Simulation summary

## Bi3Y8Te4Se [R-3m]
r²SCAN+rVV10 results
R at λ = 450 nm: 30 %
R at λ = 550 nm: 30 %
R at λ = 633 nm: 26 %
R at λ = 650 nm: 25 %

## Ca2ScPt7Si3 [I-4m2]
DFT (r2SCAN) results
R at λ = 450 nm: 52 %
R at λ = 550 nm: 56 %
R at λ = 633 nm: 57 %
R at λ = 650 nm: 57 %

## PdHBr4 [C2/c]
r²SCAN+rVV10 results
local magnetic moment on Pd: 0.54 Bohr magnetons

## IrTa2Ti [Ama2]
DFT (r2SCAN) results
elastic constant C11: 457 GPa
elastic constant C12: 131 GPa
elastic constant C13: 130 GPa
elastic constant C22: 371 GPa
elastic constant C23: 195 GPa
elastic constant C33: 367 GPa

## MgLi2GeBr6 [R3]
r²SCAN+rVV10 results
energy offset between the first and second valence bands: 0.67 eV

## Sn2Sr4N [I41/amd]
DFT (r2SCAN) results
Vzz at the Sn nucleus: -25.3 ×10²¹ V/m²
EFG asymmetry (Sn): 0.03
Vzz at the N nucleus: -0.27 ×10²¹ V/m²
EFG asymmetry (N): 0.00
absolute value of the nuclear quadrupole coupling constant of nitrogen: 0.135 MHz
frequency of the uppermost N NQR line: 0.101 MHz

## Bi3Co3Nb2Mg [Cc]
DFT (r2SCAN) results
ΔHf: -0.05 eV/atom

## BeCaNaF5 [C2/c]
DFT (r2SCAN) results
me*: 0.63 m0

## thortveitite-type Mg2As2O7 [C2/m]
r²SCAN shifted to the HSE06 gap results
n∞: 1.70
electronic contribution to the dielectric constant: 2.90
589 nm refractive index: 1.72
zero-frequency electronic birefringence Δn(0): 0.017
birefringence value (Δn) at λ = 589 nm: 0.018
Abbe value: 56

## SnAu [I4/mmm]
DFT (r2SCAN) results
interband contribution to ε2 at 3 eV: 5.4
interband contribution to ε2 at 5 eV: 3.1

## Ti2CrBa3O9 [C2/m]
r²SCAN+U shifted to the HSE06 gap results
theoretical energy difference ΔE (absorption onset minus band gap): 0.46 eV
direct absorption edge (α = 10 μm⁻¹): 3.26 eV
absorption coefficient at 589 nm from direct transitions: 0.11 per μm
maximum theoretical PV efficiency for a 0.5-micrometer-thick absorber (direct absorption only): 14.6 %

## Rh3NiB3 [R-3]
DFT (r2SCAN) results
interband contribution to ε2 at 0.5 eV: 97
interband contribution to ε2 at 0.75 eV: 61
interband contribution to ε2 at 1 eV: 34
interband contribution to ε2 at 1.25 eV: 26
interband contribution to ε2 at 1.5 eV: 20
interband contribution to ε2 at 2 eV: 16

## VSb3P4O16 [Pm]
r²SCAN+U shifted to the HSE06 gap results
589 nm refractive index along an indicatrix axis inclined at 33° to a: 1.85
589 nm refractive index for polarization 40° off the c-axis: 1.93
index of refraction for b-polarized light (589 nm): 1.96

## NiPrGe [Pnma]
DFT (r2SCAN) results
unscreened Drude plasma frequency ħω_p: 2.86 eV
minimum unscreened plasma energy over polarizations: 2.59 eV
lowest-energy plasmon: 14.84 eV
solar-weighted absorptance of an optically thick sample: 51 %
T_lum (film thickness 10 nm): 31 %
hyperbolic bandwidth: 0.00 eV

## Au3As2F18 [P21/c]
r²SCAN+rVV10 results
nearest-neighbour bond length d(As–F): 1.70 Å
nearest-neighbour bond length d(Au–F): 1.88 Å

## C10H8N4 [P-1]
r²SCAN+rVV10 shifted to the HSE06 gap results
589 nm refractive index along an indicatrix axis inclined at 25° to a: 1.51
n (λ = 589 nm, E at 35° to b): 1.93
589 nm refractive index for polarization 28° off the c-axis: 2.29